Calculated properties

MgAl2O4(110)/InGaP2(112) [zincblende (110)] interface; r2SCAN+rVV10; work of separation 1.18 J/m²; shortest distance across 1.93 Å; interface dipole -1.05 eV
Pnma GdScO3(100) on Fd-3m Ge(110), fit 2; r2SCAN+rVV10; work of separation 1.38 J/m²; shortest distance across 1.91 Å; interface dipole -1.38 eV
Na(100)/SrTe(100) interface; r2SCAN+rVV10 (remark: this method failed a lab check: work of separation); work of separation 0.261 J/m²
hexagonal CdS(10-10)/Na3OCl(110) interface, fit 2; r2SCAN+rVV10; work of separation 0.745 J/m²; shortest distance across 2.14 Å; interface dipole 2.81 eV
Fm-3m Al(100) on Cmcm NiB(111); r2SCAN+rVV10; work of separation 2.78 J/m²; shortest distance across 2.15 Å; contact potential -1.10 eV
CuAl2(110)/LaSeF(0001) interface; r2SCAN+rVV10 (remark: this method failed a lab check: work of separation); work of separation 0.826 J/m²
AlF3(0001)/Rb2O(111) interface; r2SCAN+rVV10; work of separation 1.83 J/m²; shortest distance across 1.71 Å; interface dipole 4.05 eV
MgPdF6(01-12)/AlN(11-20) interface; r2SCAN+rVV10; work of separation 2.05 J/m²; shortest distance across 1.72 Å; interface dipole 2.25 eV
Fm-3m Ag(111) on Fm-3m Al(111); r2SCAN+rVV10; work of separation 2.32 J/m²; shortest distance across 2.76 Å; contact potential 0.499 eV
YTaO4(001)/Cu3VSe4(110) interface; r2SCAN+rVV10; work of separation 0.853 J/m²; shortest distance across 1.87 Å; interface dipole 0.201 eV
ZnWO4(111)/InSb(110) interface; r2SCAN+rVV10; work of separation 0.410 J/m²; shortest distance across 2.16 Å; interface dipole 0.971 eV
CdP2(100)/c-BN(110) interface; r2SCAN+rVV10; work of separation 0.464 J/m²; shortest distance across 2.16 Å; interface dipole -0.652 eV
SrPd5(0001)/Ta2O5(100) interface; r2SCAN+rVV10 (remark: this method failed a lab check: work of separation); work of separation 1.41 J/m²
Ti2GaN(0001)/Ag(111) interface; r2SCAN+rVV10; work of separation 3.70 J/m²; shortest distance across 2.87 Å; contact potential 0.441 eV
WSi2(110)/ScGe2(010) interface; r2SCAN+rVV10; work of separation 3.01 J/m²; shortest distance across 2.48 Å; contact potential -0.814 eV
Pm-3m NdZn(110) on I41/a SrMoO4(001); r2SCAN+rVV10 (remark: this method failed a lab check: work of separation); work of separation 1.05 J/m²
I-42d AgInS2(110) on Pnma CaZrO3(100); r2SCAN+rVV10; work of separation 1.15 J/m²; shortest distance across 2.12 Å; interface dipole 0.753 eV
Sm(0001)/HgCdO2(100) interface; r2SCAN+rVV10 (remark: this method failed a lab check: work of separation); work of separation 4.16 J/m²
VN(100)/monoclinic MoO2(10-1) interface, fit 2; r2SCAN+rVV10; work of separation 1.52 J/m²; shortest distance across 1.95 Å; contact potential -1.03 eV
BiOCl(001)/Sr2Ta2O7(010) interface; r2SCAN+rVV10; work of separation 0.435 J/m²; shortest distance across 2.95 Å; interface dipole 0.151 eV
Bi3Se4(0001)/GaO2H(100) interface; r2SCAN+rVV10 (remark: this method failed a lab check: work of separation); work of separation 0.229 J/m²
Co2MnSn(100)/LaSe(100) interface; r2SCAN+rVV10; work of separation 2.31 J/m²; shortest distance across 2.13 Å; contact potential 1.93 eV
TiPtGe(110)/TiNiSn(110) interface; r2SCAN+rVV10; work of separation 4.64 J/m²; shortest distance across 2.41 Å; interface dipole 0.0935 eV
NdS(100)/WS2(0001) interface; r2SCAN+rVV10 (remark: this method failed a lab check: work of separation); work of separation 0.583 J/m²